Computed values

Mn2TaSe6 (space group C2/m)
functional: r2SCAN+rVV10
formation energy per atom: -0.75 eV per atom

KSnP (space group R3m)
functional: HSE06+D3
formation energy per atom: -0.44 eV per atom

GdSiBO5 (space group P21/c)
functional: r2SCAN
formation energy per atom: -3.20 eV per atom

Na2MnPt3 (space group R-3m)
functional: r2SCAN
formation energy per atom: -0.46 eV per atom

Cd4Al6O13 (space group R-3)
functional: r2SCAN
formation energy per atom: -2.52 eV per atom

LiGdHg2Cd12S16 (space group Cm)
functional: r2SCAN+rVV10
formation energy per atom: -0.84 eV per atom

Be4PaN4 (space group I4/m)
functional: r2SCAN
formation energy per atom: -1.26 eV per atom

Fe (space group P2/m)
functional: r2SCAN
formation energy per atom: 0.07 eV per atom